Simulation summary

r2SCAN+rVV10 predicts that a C atom (in C11H20O2; bonded to 4 C; C-C 1.52 to 1.54 Å) of reacted 2,2,6,6-tetramethyl-3,5-heptanedione (enol) (inserted into a surface Si-N bond) on amorphous Si3N4 slab terminated by NH2 (4.3 nm⁻²) and NH (4.3 nm⁻²) (0.43 nm⁻² coverage) (remark: one small patch, and a learned potential made the glass; the surface is metastable, as it has a lower form; other products may be lower) has a perpendicular height above the outermost heavy atom of the adsorbate-free substrate of 2.3 Å. r2SCAN+rVV10 gives a Ru atom (bonded to 4 C, and to 2 Ru and 2 Al of the surface) of intact adsorbed (benzene)(1,3-cyclohexadiene)ruthenium on clean RuAl(110) (1.00 nm⁻² coverage) (remark: partly dissociated, with a bond stretched by over 18%; at best metastable, as a reacted form is lower) a perpendicular height above the outermost heavy atom of the adsorbate-free substrate of 1.8 Å.